Simulation summary

We ran r2SCAN on Nb2Mn3Pt intermetallic (R-3m) and found that its calculated band-gap energy is 0.00 eV.
We ran r²SCAN+rVV10 on Y4Bi2AsS (P2/m) and found that its N(E_F) is 0.27 per eV per atom.
When ThCu5Sn (Pnma) is calculated with r2SCAN, the principal component of the electric field gradient at the thorium site is 1.88 ×10²¹ V/m², the asymmetry parameter η of the Th EFG tensor is 0.96, the Th NQCC (absolute value) is 142 MHz, the highest NQR transition frequency for Th is 37.7 MHz, the principal component of the electric field gradient at the tin site is -8.76 ×10²¹ V/m² and the asymmetry parameter η of the Sn EFG tensor is 0.08.
We ran r2SCAN on TiP-type HfP and found that its CIELAB lightness is 77, its CIELAB a* (+ red, − green) is -3, its CIE b* is 9 and its CIE 1976 a,b chroma is 10.